First-principles data

| Compound | Symmetry | System | Theory | Remark | Result |
|---|---|---|---|---|---|
| reaction AlH(Cp)* → Al(Cp)* + H* on Al/Sc-terminated Al3Sc(111) | - | - | harmonic transition-state theory on optB88-vdW//rev-vdW-DF2 | the same calculation in rev-vdW-DF2 missed its lab check on barriers | log10 of the forward rate constant in s⁻¹ at 200 °C 11.2; log10 of the forward rate constant in s⁻¹ at 300 °C 11.6; log10 of the forward rate constant in s⁻¹ at 400 °C 11.9; log₁₀(k_−1/s⁻¹), reverse step, per site with θ = 1 for each reacting adsorbate, T = 300 °C 10.5 |
| hydrogen interstitial defect in amorphous In-Ga-Zn oxide of metal composition In:Ga:Zn = 2:3:1 | - | average over sites | DD-PBE0 + transition-state theory with r2SCAN prefactors | a learned potential made the glass; not checked against measurements; in r2SCAN it would probably ionise first at some sites | log10 rate constant (s⁻¹) at 100 °C for M–H → M′–H transfer over the lowest barrier, q = -1 0.5; log10 rate constant (s⁻¹) at 250 °C for M–H → M′–H transfer over the lowest barrier, q = -1 4.1; log10 rate constant (s⁻¹) at 400 °C for M–H → M′–H transfer over the lowest barrier, q = -1 6.2 |
| gaseous ZnEt(vinyl) | - | name: ethyl(vinyl)zinc | PBE0-D3(BJ)//ωB97X-D3(BJ) | not checked against measurements | vertical ionization energy 8.82 eV; adiabatic ionization energy 8.31 eV |
| gaseous GeF3(NH2) | - | name: aminotrifluorogermane | PBE0-D3(BJ)//ωB97X-D3(BJ) | not checked against measurements | vertical ionization energy 11.60 eV; adiabatic ionization energy 10.66 eV; EA_adiab 0.78 eV; negative-ion vertical detachment energy 3.15 eV |
| one In-for-Si substitution 6.1 Å deep in CoSi2(111) with Si termination | - | - | BEEF-vdW on rescaled rev-vdW-DF2 geometries | the same calculation in rev-vdW-DF2 missed its lab check on pure metals; the thin clean slab is slightly more stable with its upper planes slid | E_form(In_Si) with respect to InH3(g) − 3/2 H2(g) and solid Si 0.07 eV |
| a-InGaZnO4 | - | O atom (bonded to 2 Ga and 1 Zn; 3.92 Å from the defect) at interstitial H (charge -1; as a hydroxyl; nearest metals Zn at 2.4 Å, Ga at 2.5 Å, Ga at 2.7 Å, Zn at 2.9 Å and Zn at 2.9 Å) | DFT (r2SCAN) | not checked against measurements; a learned potential made the glass; it may ionize in a larger cell; metals trap two of the electrons, and in HSE06 such forms are almost never as stable as charge +1; without the cell's charged background, about 0.2 eV higher per unit of positive charge; with the core hole its sign may differ | initial-state contribution to the O 1s binding energy shift from the average over O atoms in the defect-free film 0.15 eV; initial-state ΔBE(O 1s) vs. the same atom without the defect -0.22 eV |
| gaseous Rh(OAc)3⁻ | - | anion of: tris(acetato)rhodium | ωB97M-V//ωB97X-D3(BJ) | - | ground-state spin multiplicity (2S + 1) 2 |
| wurtzite AlN | P63mc | As migration by the interstitial mechanism, path: the lowest for long-range travel, charge -1 | hybrid DFT (HSE06) | a rival form or path lies close; not checked against measurements | ΔV_m (> 0 if the migration barrier rises under compression) 0.8 Å³; ∂E_m/∂ε_biax in the (001) plane, tensile strain positive -76 meV/%; min. dE_m/dε over orientations (uniaxial stress ∥ [100], tensile ε > 0) -78 meV/%; highest change in migration barrier per unit tensile strain over all orientations, uniaxial stress along [100] 76 meV/% |